Calculated properties

HSE03 run on Ni4ZrHfSi4 (Cmmm) finished: density of states within about 0.2 eV of the Fermi level = 0.383 states/eV per atom
r²SCAN run on ZnSr2BN3 (P4/mmm) finished: formation energy = -0.71 eV/atom
r²SCAN run on ZrLi2Rb2Se4 (C222) finished: elastic Debye temperature = 174.9 K
rev-vdW-DF2 run on Sr2SBr2 (R-3m) finished: volume = 32.5 Å³/atom
r²SCAN run on TiNaCs2Cl6 (Fm-3m) (remark: doubtful: the average over energy may be far from the value at the Fermi level itself, and can even change the other way) finished: density of states within about 0.2 eV of the Fermi level = 0.769 states/eV per atom
r²SCAN run on V3Ni4 (I4/mmm) finished: formation energy = -0.18 eV/atom
r2SCAN+D3(BJ)-ATM run on Sn2HfO4 (P42/mbc) finished: static dielectric constant = 15.7
SOGGA11 run on Sn2BiNi4Sb (I4/mmm) finished: calculated band gap = 0.00 eV
PBEsol run on AgCaTeF (P4/nmm), -1% [001] uniaxial strain finished: mean electron effective mass = 0.22 m_e
BEEF-vdW run on CrZn2S4 (Ama2) finished: calculated band gap = 0.00 eV
PBEsol run on InCdBi (Pnma) finished: formation energy = 0.06 eV/atom
r2SCAN+rVV10 run on Al2PtRh2IrMn2 (P-4m2), ordered P-4m2 structure with 100% unlike-atom pairs finished: density of states within about 0.4 eV of the Fermi level = 0.237 states/eV per atom, spin polarisation near the Fermi level = 56.92 %, largest spin moment on one atom = 3.897 μB